Crystal & Symmetry & Case & Theory & Remark & E$_{vac}$ − E$_F$ [eV] \\
\hline
tetragonal NiPtFeMo(100) surface & #119 & 7.2 Å thin film & BEEF-vdW & doubtful & 4.8 \\
tetragonal FeCuSr$_2$O$_3$S(100) surface & #129 & 7.7 Å thin film & GGA-PBEsol & - & 3.6 \\
tetragonal CuAuPt$_4$(101) surface & #123 & 10.7 Å thin film & GGA-PBEsol & - & 5.3 \\
tetragonal AgNiPt$_2$(110) surface & #123 & 5.8 Å thin film & GGA-PBEsol & - & 5.2 \\
hexagonal Ni$_2$La$_2$AsP(11$\bar{2}$0) surface & #187 & 8.1 Å thin film & vdW-DF-C09 & - & 3.2 \\
monoclinic SnSeTe(110) surface & #12 & 7.6 Å thin film & HSE & doubtful: this k-mesh is coarse for a metal & 5.0 \\
tetragonal Cu$_2$NiFe(110) surface & #99 & 5.3 Å thin film & r²SCAN & - & 4.6 \\
monoclinic Ni$_2$Co$_7$Ir(100) surface & #12 & 12.5 Å thin film & HSE & - & 4.4 \\
tetragonal AuPd$_2$Hf(110) surface & #123 & 9.7 Å thin film & TM & - & 4.6 \\
monoclinic Bi$_2$Ir(110) surface & #12 & 7.8 Å thin film & HSE & - & 4.5 \\
PtAcI & - & neutral I on the Pt site in a sheet, supercell size: 24 atoms & GAM & doubtful & 4.1 \\
tetragonal Ag$_3$Au$_4$Pd(100) surface & #139 & 10.1 Å thin film & r²SCAN & - & 4.8 \\